Calculations on TiSi$_{2}$ (Strukturbericht C54), (101) twin boundary, Sb on Si site (most stable site, one solute atom per 0.80 nm², with a the shortest axis and c the longest) with DFT-r2SCAN yield a shortest Sb-Ti distance from the solute of 2.63 Å, a shortest Sb-Si distance from the solute of 2.67 Å, a Bader charge of the Sb solute of -0.58 e and a Voronoi volume of the Sb solute of 15.2 Å³.